E-phase NiTiSi, (001) facet, d_slab = 14.1 Å by DFT (LDA) (remark: doubtful: it includes the strain energy of another functional's geometry) => surface formation energy 3.23 J m⁻²
NiSi, (100) thin film, ≈8 Å thick, Si → Al substitution at the outermost Si sites by DFT-PBE => density of states within about 0.2 eV of the Fermi energy 0.539 states/eV per atom
WSi2, (001) thin film, ≈12 Å thick, Si → Ge substitution at the outermost Si sites by DFT-PBEsol => density of states within about 0.2 eV of the Fermi energy 0.623 states/eV per atom
ScSnSbTe4 (R3m), sheet, 1 layer by HSEsol (remark: doubtful) => ionization potential 4.65 eV
HfTa2C3 (I4/mmm), Zr substituting for Hf, 20% Zr by DFT-r2SCAN => density of states within about 0.4 eV of the Fermi energy 0.279 states/eV per atom
SnPbSi2O8 (Pm) by rSCAN => CBM effective mass 0.32 m₀
α-Rh2As, substitutional Sb impurity at the As site, 1/8 substitution by r²SCAN+rVV10 (remark: doubtful: it includes the strain energy of another functional's geometry) => energy of substitution 0.65 eV
Ag (R-3m), (11-20) surface, 4.3 Å film by SCC-DFTB (tight binding) => surface formation energy 1.25 J m⁻²; vs measured: Ag (Fm-3m): mean surface energy = 1.086 J/m²
SrSnP (P4/nmm) by DFT-r2SCAN => density of states within about 0.2 eV of the Fermi energy 0.255 states/eV per atom
Ti2HfCN2 (P-3m1) by DFT-PBEsol => formation energy per atom -1.64 eV/atom
TaSiC2 (P63mc), (11-20) facet, d_slab = 8.0 Å by DFT-PBEsol => surface formation energy 2.06 J m⁻²
ZrS2 (P63mc), 2D sheet, 1 ML by PET-OMAD-S (machine-learned potential) (remark: doubtful: it includes the strain energy of another functional's geometry) => formation energy per atom -1.57 eV/atom